CuIn2AsTe2 [I-4m2], neutral As vacancy, 30-atom cell, from the pure elements / HSE06 hybrid DFT (remark: doubtful: it includes the strain energy of another functional's geometry) / formation energy 3.3 eV
IrLaAs2 [No. 166], As_Ir[0], pure-element reservoirs, 32-atom supercell / PET-MAD-S 1.6 (machine-learned potential) / formation energy 2.2 eV
ZnCd4Te5 [No. 119], Va_Cd[0] (site 2 of 2), pure-element reservoirs, 30-atom supercell / DFT (PBEsol) / formation energy 2.5 eV
Zr5Sb3P [P63/mcm], neutral Sb vacancy, 36-atom cell, from the pure elements / r2SCAN+SOC (remark: doubtful: it includes the strain energy of another functional's geometry) / formation energy 3.1 eV
Nb2Ru3Al [P4/mmm], neutral Nb-on-Ru antisite (8-fold site), 24-atom cell, from the pure elements / r2SCAN meta-GGA / formation energy -0.3 eV
AlCoFe7Nb3 [No. 156], Va_Fe[0] (next to 1 Co and 5 Fe), pure-element reservoirs, 36-atom supercell / DFT (PBEsol) (remark: not the ground state; doubtful) / formation energy 1.8 eV
RuMgAs [No. 62], Va_Ru[0], pure-element reservoirs, 24-atom supercell / HSE06 hybrid DFT (remark: doubtful: it includes the strain energy of another functional's geometry) / formation energy 1.1 eV
FrNa2P [Pmmn], neutral P vacancy, 32-atom cell, from the pure elements / HSE06 hybrid DFT (remark: doubtful: it includes the strain energy of another functional's geometry) / formation energy 2.4 eV
SrGeP2O8 [No. 15], P_i[0], pure-element reservoirs, 48-atom supercell / DFT (PBEsol) / formation energy 4.1 eV
Pd7Y [No. 225], Va_Pd[0] (next to 10 Pd and 2 Y), Pd-rich limit, 32-atom supercell / HSE06 hybrid DFT (remark: doubtful: it includes the strain energy of another functional's geometry) / formation energy 1.2 eV
Sn6AuPd8 [No. 148], Pd_i[0], pure-element reservoirs, 30-atom supercell / DFT-LDA (remark: doubtful: it includes the strain energy of another functional's geometry) / formation energy -0.9 eV
A15 W3Si, H_i[0], Si-rich limit, 32-atom supercell / PET-OMat-S (machine-learned potential) / formation energy 1.1 eV
NaCl-type scandium phosphide, Va_Sc[0], P-rich limit, 32-atom supercell / BEEF-vdW (remark: doubtful: it includes the strain energy of another functional's geometry) / formation energy 3.1 eV
Ni4Fe3Mn [No. 10], Va_Mn[0], pure-element reservoirs, 32-atom supercell / BEEF-vdW (remark: doubtful: it includes the strain energy of another functional's geometry) / formation energy 0.9 eV
thallium carbonate [No. 12], Va_Tl[0] (4-fold site), pure-element reservoirs, 36-atom supercell / HSE06 hybrid DFT (remark: doubtful: it includes the strain energy of another functional's geometry) / formation energy 2.5 eV
K2LaRuO6 [Fm-3m], neutral K vacancy, 30-atom cell, from the pure elements / revTPSS (remark: doubtful: it includes the strain energy of another functional's geometry) / formation energy 3.7 eV
CdSb6S8I4 [No. 2], Cd_I[0] (3-fold site), pure-element reservoirs, 38-atom supercell / DFT-LDA (remark: doubtful: it includes the strain energy of another functional's geometry) / formation energy 2.8 eV
ScZnIn2 [Cmcm], neutral Zn vacancy, 32-atom cell, from the pure elements / HSE06 hybrid DFT (remark: doubtful: it includes the strain energy of another functional's geometry) / formation energy 0.8 eV
AgPt9V2 [No. 123], Va_Pt[0] (site 2 of 4), pure-element reservoirs, 24-atom supercell / MACE-MPA-0 (machine-learned potential) / formation energy 1.8 eV
Ru2CsAs2 [No. 139], Ru_i[0], pure-element reservoirs, 25-atom supercell / HSE06 hybrid DFT (remark: doubtful: it includes the strain energy of another functional's geometry) / formation energy 2.7 eV
AuCaSrSi3 [No. 69], Sr_Ca[0], pure-element reservoirs, 24-atom supercell / PET-OMat-S (machine-learned potential) / formation energy 0.0 eV
Ga4As3Sb [No. 121], Ga_As[0] (site 1 of 2), pure-element reservoirs, 40-atom supercell / r2SCAN+D4 / formation energy 2.1 eV
Co6ZrSi4 [P-6m2], neutral Si-on-Co antisite (12-fold site), 33-atom cell, from the pure elements / DFT-LDA (remark: doubtful: it includes the strain energy of another functional's geometry) / formation energy 1.0 eV
AlIn2P3 [No. 6], Va_P[0] (site 6 of 6), pure-element reservoirs, 24-atom supercell / DFT-LDA (remark: doubtful: it includes the strain energy of another functional's geometry) / formation energy 3.2 eV